At the DFT (PBEsol) level, TiSiO4 [C2] shows a mean Ti–neighbor distance (4 nearest neighbors) of 1.800 Å.